Y-Pd-Sn compound YPd2Sn2 [P4/nmm, tetragonal], (100) facet, 8.8 Å slab by rev-vdW-DF2 → work function Φ 4.47 eV
Sc6MnAs2 [P-62m], (10-10) surface, 6.2 Å film by DFT (LDA) → calculated E_g 0.00 eV
Y-Rh-Pd compound Y2RhPd [Fm-3m, cubic], (110) facet, 7.3 Å slab by DFT-r2SCAN → ⟨d_NN⟩ 2.907 Å, film thickness (nucleus to nucleus) 4.915 Å, closest atom–atom distance 2.794 Å
titanium nickel phosphide Ti4Ni2P3 [Amm2, orthorhombic], (010) facet, 10.7 Å slab by HSEsol (remark: doubtful: the smearing may have much effect on the result) → work function Φ 3.60 eV
Co-Pt-Ni compound CoPtNi3 [R3m, rhombohedral] by DFT-PBEsol → cell parameter a 2.571 Å, lattice parameter c 30.52 Å, density ρ 12.27 g/cm³, ⟨d_NN⟩ 2.463 Å, closest atom–atom distance 2.428 Å
CoPt3 [P4/mmm] by MEAM (force field) → Hill-averaged shear modulus G_H 77.16 GPa, isotropic Young's modulus in the Voigt–Reuss–Hill (VRH) scheme 210.4 GPa, c11 376.9 GPa, c12 206.6 GPa, c13 212.4 GPa, c33 303.7 GPa
inverse spinel TiMg2O4 [Imma, orthorhombic] by r2SCANh → calculated largest energy gap near the Fermi level 3.992 eV, calculated HOMO-LUMO energy gap ΔE_HL 3.992 eV
Y-Pt-Pd-Sn compound Y3PtPd2Sn3 [P-62m, hexagonal], (10-10) facet, 6.4 Å slab by HSEsol → work function Φ 3.23 eV